DFT results

At the harmonic transition-state theory on optB88-vdW//rev-vdW-DF2 level, Mo(C₆H₆)(CO)(ads) → Mo(CO)(ads) + C₆H₆(ads) on Mo(110) (remark: the same calculation in rev-vdW-DF2 missed its lab check on barriers; close to its periodic image, so may depend on the cell's size) shows a log10 of the forward rate constant in s⁻¹ (200 °C) of 5.9, a log10 of the forward rate constant in s⁻¹ (300 °C) of 7.2, a log10 of the forward rate constant in s⁻¹ (400 °C) of 8.1 and a log10 of the backward rate constant in s⁻¹ (300 °C, per site at unit coverages) of 10.0.
At the harmonic transition-state theory on optB88-vdW//rev-vdW-DF2 level, the reaction CH3C* + O* → CH2C* + OH* on Ru(0001) (remark: the same calculation in rev-vdW-DF2 missed its lab check on barriers) shows a log10 of the forward rate constant in s⁻¹ (200 °C, per site at unit coverages) of -4.2, a log10 of the forward rate constant in s⁻¹ (300 °C, per site at unit coverages) of -1.3, a log10 of the forward rate constant in s⁻¹ (400 °C, per site at unit coverages) of 0.7 and a log10 of the backward rate constant in s⁻¹ (300 °C, per site at unit coverages) of 4.9.